Simulation summary

Calculations on RbCaFe2Br8 in P-1 with r2SCAN+U+rVV10 shifted to the HSE06 gap yield a calculated optical absorption onset relative to E<sub>g</sub> of 0.85 eV, an energy at which direct absorption first reaches 10 per micrometre of 3.13 eV, an α<sub>dir</sub>(589 nm) of 0.00 per μm and a photovoltaic efficiency limit of a 0.5 μm film from direct optical transitions of 12.3 %.
Calculations on C14H12N2O3S in P-1 with r2SCAN + SOC yield a valence-band spin splitting of 0.00 meV, a VB spin-splitting coefficient α of 0.00 eV Å, a spin splitting Δ<sub>CB</sub> of 0.00 meV and a spin-splitting coefficient α<sub>CB</sub> of 0.00 eV Å.